Calculated properties

an α-quartz SiO2(0001) slab with 7.0 HBr adsorbed per nm² of its initially bare, Si–O–Si-bridged face (1.44 nm² cell) was studied in r2SCAN+rVV10 (remark: a rebuilt layer, which a real surface needn't reach), where its E_LUMO − E_vac for the upper half of the slab equals -1.77 eV.